Calculated properties

Q: What does r2SCAN+rVV10 give for NaPN2 (I-42d) (on the lattice of CuPN2)?
A: The calculated band-gap energy is 4.68 eV.

Task: estimate the HSE result for cubic ordered Al0.25Ga0.75Te (Pm-3m).
Answer: calculated band-gap energy 0.00 eV

Q: What does PBEsol0 give for rhombohedral ZnGeS2 (R3m) (on the lattice of ZnGeSe2)?
A: The calculated band-gap energy is 2.52 eV.

Q: What does revPBE0 give for trigonal GaSc2Al3N6 (P3m1)?
A: The calculated band-gap energy is 2.44 eV.

Q: What does HSE give for tetragonal SbSO (I4/mmm) (-2% uniaxial strain along [110]) (remark: doubtful)?
A: The calculated band-gap energy is 0.43 eV.

Task: estimate the LDA (VWN) result for hexagonal Mo4InC2As (P-6m2).
Answer: calculated band-gap energy 0.00 eV

Task: estimate the HSE result for cubic KAu (Fm-3m).
Answer: calculated band-gap energy 2.64 eV

Task: estimate the PBE0 result for orthorhombic ordered InP0.75As0.25 (Amm2).
Answer: calculated band-gap energy 1.72 eV

Task: estimate the HSE result for orthorhombic LaMoN3 (Pmc2_1).
Answer: calculated band-gap energy 2.13 eV

Q: What does HISS give for tetragonal NiGe2 (I4/mcm)?
A: The calculated band-gap energy is 0.00 eV.

Task: estimate the HSE result for AgCuAl2 (Cmme).
Answer: calculated band-gap energy 0.00 eV

Q: What does TASK give for tetragonal ScInAl2N4 (P-4m2) (at 5 GPa)?
A: The calculated band-gap energy is 3.11 eV.

Task: estimate the DD-r2SCANH result for tetragonal Fr2K2OBr2 (I4/mmm).
Answer: calculated band-gap energy 3.78 eV

Q: What does B1WC give for rhombohedral Ca3Sb2S4Te2 (R-3m) (+1.5% biaxial strain in the (0001) plane)?
A: The calculated band-gap energy is 1.51 eV.

Task: estimate the HSE result for rhombohedral Na2NiO2 (R-3m) (on the lattice of Ag2NiO2) (remark: doubtful: it relaxed to a cell whose proportions differ from the given one's by over 8%).
Answer: calculated band-gap energy 0.00 eV

Q: What does r²SCAN give for TaZnAg (P4/nmm) (on the lattice of TaAuAg)?
A: The calculated band-gap energy is 0.00 eV.